Formula	Space group	System	Method	Work function Φ [eV]
Co4PtNi3(11-20) surface	R3m, rhombohedral	6.3 Å thick film	r2SCAN	4.57